Computed values

harmonic transition-state theory on r2SCAN+rVV10//rev-vdW-DF2 run on Ir(CH₂CHCH₂)* → Ir(CH₂CHCH)* + H* on Ir(100) (remark: the same calculation in rev-vdW-DF2 missed its lab check on barriers) finished: log10 of the forward rate constant in s⁻¹ at 200 °C = 11.1, log10 of the forward rate constant in s⁻¹ at 300 °C = 11.4, log10 of the forward rate constant in s⁻¹ at 400 °C = 11.7, log10 of the reverse reaction rate per site in s⁻¹ at unit coverages and 300 °C = 7.2
harmonic transition-state theory on r2SCAN+rVV10//rev-vdW-DF2 run on reaction MoH2Cp2* → MoH2(cyclo[CCHCHCHCH])(Cp)* + H* on Mo(111) (remark: the same calculation in rev-vdW-DF2 missed its lab check on barriers; an adsorbate's ring lies on the surface, and has nearly left its metal; it probably has a faster way to split; only an estimate, as no saddle converged; further bonds break past the saddle) finished: log10 of the forward rate constant in s⁻¹ at 200 °C = 0.6, log10 of the forward rate constant in s⁻¹ at 300 °C = 2.8, log10 of the forward rate constant in s⁻¹ at 400 °C = 4.4, log10 of the reverse reaction rate per site in s⁻¹ at unit coverages and 300 °C = -1.4
harmonic transition-state theory on rev-vdW-DF2 run on the reaction HCOOH* → HCO* + OH* on Rh(111) precovered with 1.9 (MeCp) per nm², 1.57 nm² cell (remark: this method missed its lab check on clean surfaces' barriers) finished: log10 of the forward rate constant in s⁻¹ at 200 °C = 8.6, log10 of the forward rate constant in s⁻¹ at 300 °C = 9.2, log10 of the forward rate constant in s⁻¹ at 400 °C = 9.7, log10 of the reverse reaction rate per site in s⁻¹ at unit coverages and 300 °C = 7.6
harmonic transition-state theory on rev-vdW-DF2 run on elementary step Si₂H₆* → SiH₃SiH₂* + H* on NiSi(111) (Ni/Si termination, CO precoverage 8.6 nm⁻²), simulation cell of 1.16 nm² in the surface plane (remark: this method missed its lab check on clean surfaces' barriers; the surface itself rearranges; the layer rearranges into a higher form than its reference, and a lower one may exist) finished: log10 of the forward rate constant in s⁻¹ at 200 °C = -0.3, log10 of the forward rate constant in s⁻¹ at 300 °C = 1.8, log10 of the forward rate constant in s⁻¹ at 400 °C = 3.2, log10 of the reverse reaction rate per site in s⁻¹ at unit coverages and 300 °C = 4.3, log₁₀ of the reaction probability per gas-surface collision at 300 °C, without blocking by the layer = -11.1
harmonic transition-state theory on optB88-vdW//rev-vdW-DF2 run on step CH₃CCHCCH₂* → CH₂CCH* + CH₃C* on the θ phase of CuAl₂, (101) facet, Al/Cu-terminated (remark: the same calculation in rev-vdW-DF2 missed its lab check on barriers; the surface itself rearranges; a much lower path may exist) finished: log10 of the forward rate constant in s⁻¹ at 200 °C = -5.2, log10 of the forward rate constant in s⁻¹ at 300 °C = -2.0, log10 of the forward rate constant in s⁻¹ at 400 °C = 0.2, log10 of the reverse reaction rate per site in s⁻¹ at unit coverages and 300 °C = 4.0
harmonic transition-state theory on RPBE//rev-vdW-DF2 run on reaction Ru(tmm)(CO)3* → Ru(tmm)(CO)2* + CO* on Ru(10-15) precovered with 8.9 CO per nm², 1.69 nm² cell, tmm: trimethylenemethane (remark: an adsorbed state may be short-lived; may be too fast, as any rise to the separated fragments isn't counted; the reactant is unbound in this method, so this means little) finished: log10 of the forward rate constant in s⁻¹ at 200 °C = 9.2, log10 of the forward rate constant in s⁻¹ at 300 °C = 9.8, log10 of the forward rate constant in s⁻¹ at 400 °C = 10.2
harmonic transition-state theory on rev-vdW-DF2 run on reaction Co(CO)₄* → Co(CO)₃* + CO* on Si-terminated CoSi₂(111) precovered with 2.7 N(CH₃)₂ per nm², simulation cell of 1.12 nm² in the surface plane (remark: this method missed its lab check on clean surfaces' barriers; may be too fast, as any rise to the separated fragments isn't counted) finished: log10 of the forward rate constant in s⁻¹ at 200 °C = 8.8, log10 of the forward rate constant in s⁻¹ at 300 °C = 9.4, log10 of the forward rate constant in s⁻¹ at 400 °C = 9.9, log₁₀ of the reaction probability per gas-surface collision at 300 °C, without blocking by the layer = 0.0
harmonic transition-state theory on optB88-vdW//rev-vdW-DF2 run on reaction Ru(acac)3* → Ru(acac)2* + acac* on Al-terminated RuAl(100) precovered with 14.9 Al per nm², 1.61 nm² cell, acac: acetylacetonate (remark: the same calculation in rev-vdW-DF2 missed its lab check on clean surfaces' barriers; the layer is metastable; may be too fast, as any rise to the separated fragments isn't counted) finished: log10 of the forward rate constant in s⁻¹ at 200 °C = 9.9, log10 of the forward rate constant in s⁻¹ at 300 °C = 10.5, log10 of the forward rate constant in s⁻¹ at 400 °C = 10.9, log10 of the reaction probability per gas-surface collision at 300 °C = 0.0